A freestanding [100]-oriented nanowire, 0.43 nm in diameter, of CuAl2 (I4/mcm) (modeled as a periodic Al4Cu2 cell of 6 atoms) was studied in r²SCAN (remark: this method missed its lab check on elements' work functions; partly reconstructed from the ideal cut), where its Φ equals 4.44 eV.